1. half-Heusler HfCoSb, (1 1 0) facet, spin-unpolarized: DFT-r2SCAN surface energy per unit area 1.94 J m-2
2. HgZn₃O₄ (Pm), (0 1 0) facet: DFT-r2SCAN surface energy per unit area 0.82 J m-2
3. Zr₄NbC₅ (I4/mmm), (0 0 1) facet: DFT-r2SCAN surface energy per unit area 1.66 J m-2
4. Y₅AuTe₄ (I4/m), (1 1 0) facet: DFT-r2SCAN surface energy per unit area 0.58 J m-2
5. rock-salt GaN (Fm-3m), (331) surface: DFT-r2SCAN surface energy per unit area 1.10 J m-2
6. La₄Al₃O₁₀ (I4/mmm), (0 0 1) facet: r²SCAN+rVV10 surface energy per unit area 1.13 J m-2
7. LiSb₂Te₄ (R-3m), (0001) facet: r²SCAN+rVV10 surface energy per unit area 0.17 J m-2
8. Cu3Au-type NiPt₃, (2 1 1) facet: DFT-r2SCAN surface energy per unit area 1.99 J m-2
9. CdSbAs (P3m1), (12-31) facet: r²SCAN+rVV10 (remark: perhaps lowered by a distortion) surface energy per unit area 0.50 J m-2
10. popovite (Cu₅O₂(AsO₄)₂), (1 0 -1) facet: r²SCAN+U surface energy per unit area 0.65 J m-2
11. MnPd₃Cu₄ (Pmm2), (0 1 0) facet: DFT-r2SCAN surface energy per unit area 1.66 J m-2
12. Sc₂Co₃Ir (P6₃/mmc), (10-13) facet: DFT-r2SCAN surface energy per unit area 2.15 J m-2